Simulation summary

Crystal; Space group; System; Functional; Remark; Formation energy [eV atom⁻¹]; expt.
Rh4NiPt5; P3m1; -; r2SCAN; -; 0.0; -
Cl6 Cs1 Ta1; F-43m, cubic; -; PET-OMat-S (machine-learned potential); -; -1.8; Cl6 Cs1 Ta1 (phase not stated): formation enthalpy = -1410 kJ/mol (single crystal, 298 K)
F7 Ga1 Rb1 Sc1; Immm, orthorhombic; -; PBEsol; -; -3.2; -
MnNiAl2; P4/mmm; -; MS0; -; -0.5; -
Y2Zr2S7; Fd-3m; -; SevenNet-0 (machine-learned potential); -; -1.7; -
Br3 Cs1 Cu1; I4/mmm, tetragonal; -; PET-OMat-S (machine-learned potential); -; -1.1; -
Ca1 Cl4 K2; I4/mmm, tetragonal; -; LDA; doubtful: it includes the strain energy of another functional's geometry; -2.3; -
Ge1 Mo1 Si1 Ta1 V2; Pm, monoclinic; -; r2SCAN; -; -0.4; -
Ga4 Mn1 Pt5; P4/mmm, tetragonal; -; BEEF-vdW; -; -0.5; -
As1 I1 Te1; P3m1, trigonal; -; LDA; doubtful: it includes the strain energy of another functional's geometry; -0.3; -
Be3HgZn3S7; R3m; -; PBEsol; -; -0.8; -
Cs1 K1 Mg4 Na2 P4; I4mm, tetragonal; -; WC; doubtful: it includes the strain energy of another functional's geometry; -0.7; -
MgCu2In2S5; P1; P1 order; PBEsol; -; -0.7; -
TiIrCoCu; Pmmm; -; mBEEF; doubtful: it includes the strain energy of another functional's geometry; -0.4; -
In5 Pd1 Y3; P-62m, hexagonal; -; LDA; doubtful: it includes the strain energy of another functional's geometry; -0.7; -
Cr4 Ga1 Ni1 S8; F-43m, cubic; -; vdW-DF; doubtful: it includes the strain energy of another functional's geometry; -0.8; -
Ir3 Si1; Fm-3m, cubic; -; PBEsol; -; 0.2; Ir3 Si1 (I4/mcm): formation enthalpy = -36.7 kcal/mol (298 K)
Cl3 V1; C2/m, monoclinic; -; LDA; doubtful: it includes the strain energy of another functional's geometry; -1.4; Cl3 V1 (R-3): formation enthalpy = -143 kcal/mol, or -1.55 eV/atom (298 K)
Cr2 N1; P42/mnm, tetragonal; -; r2SCAN; -; -0.2; Cr2 N1 (P-31m): formation enthalpy = -30 kcal/mol (298.15 K)
Fe1 Ge1 Ru1 Zr1; F-43m, cubic; -; SevenNet-0 (machine-learned potential); -; -0.4; -
RbSeO4F; P-1; -; PBEsol+D3; doubtful: it includes the strain energy of another functional's geometry; -0.8; -
matlockite-type PbFBr; -; -; PET-MAD-S 1.6 (machine-learned potential); doubtful: it includes the strain energy of another functional's geometry; -1.9; -
Ge2 Ir1 Pd2 Si1 Ti3; Amm2, orthorhombic; -; SevenNet-l3i5 (machine-learned potential); -; -0.8; -
Y2VCo2; Immm; -; PBEsol; -; -0.2; -
Ag2 Ga1 Sb1 Te4; Ama2, orthorhombic; -; PBEsol; -; 0.0; -
Ga5 In2 P4 Sb3; R3m, rhombohedral; -; PBEsol; -; -0.1; -
As1 Bi1 P4 Sc6; C2/m, monoclinic; -; HSE06; doubtful: it includes the strain energy of another functional's geometry; -1.5; -
In2 Ir2 Mn1 Pd1 Ti2; P-4m2, tetragonal; -; RPA@r2SCAN; -; -0.5; -
C2 Cr3 N2 Nb1; C2/m, monoclinic; -; PET-OMat-S (machine-learned potential); -; -0.3; -
Co7 Cu1 Nb3 Ti1; R3m, rhombohedral; -; BEEF-vdW; doubtful: it includes the strain energy of another functional's geometry; -0.1; -
C20H8Cl2Mn2O8S2; P-1; -; r2SCAN; doubtful: it includes the strain energy of another functional's geometry; -0.4; -
Au9 Mn1 Ta2; P4/mmm, tetragonal; -; LDA; doubtful: it includes the strain energy of another functional's geometry; 0.2; -